compound, space group, case, method, remark, "binding energy to the dislocation (positive if they attract, charge 0) [eV]"
Si, Fd-3m, "interstitial Ni at the perfect screw dislocation, Burgers vector 1/2⟨110⟩, line along ⟨110⟩, core structure: glide set, reconstructed with a double period, one defect per 15.4 Å of line", r2SCAN, this method missed its lab check, 0.72